DFT results

Task: estimate the MACE-MPA-0 (machine-learned potential) result for tetragonal BaTiPb2O6 [P4mm, No. 99].
Answer: lowest ω_opt(Γ) (< 0 if imaginary) -73.87 cm^-1

Q: What does PET-OMat-S (machine-learned potential) give for HfTa2VO8 [C222]?
A: The lowest ω_opt(Γ) (< 0 if imaginary) is 72.09 cm^-1.

Q: What does PET-OMat-S (machine-learned potential) give for Cu2CdSiSSe3 [Cm]?
A: The lowest ω_opt(Γ) (< 0 if imaginary) is 42.93 cm^-1.

Task: estimate the PET-MAD-S 1.6 (machine-learned potential) result for rhombohedral Cu8In3Sn [R3m, No. 160].
Answer: lowest ω_opt(Γ) (< 0 if imaginary) 46.76 cm^-1